At the r²SCAN on HSE06 geometries level, B-site Cr in cubic B1 N1 (F-43m) (charge -1, spin 2, about Cs symmetry, nucleus: B with 4 N at 1.51 to 1.59 Å, 2.58 Å from the atom with the most spin, mean of 4 alike) shows a ¹¹B nuclear quadrupole coupling eQV_zz/h of -0.54 MHz and a spin density integrated over the atom's Voronoi cell of 0.021 electrons. According to r²SCAN on HSE06 geometries, a complex of Al-site B and Al-site Mg in Al1 N1 (charge 0, spin 1/2, about Cs symmetry, nucleus: B with 3 N at 1.47 to 1.54 Å, part of the defect, 2.77 Å from the atom with the most spin) has a ¹¹B nuclear quadrupole coupling eQV_zz/h of 3.57 MHz and a spin density integrated over the atom's Voronoi cell of -0.002 electrons.